Compound & Symmetry & Functional & Volume [Å³/atom] \\
\hline
Dy$_{5}$Pd$_{2}$Bi & I4/mcm, no. 140 & DFT (r2SCAN) & 26 \\
DyMgNi$_{4}$ & F$\bar{4}$3m, no. 216 & DFT (r2SCAN) & 14 \\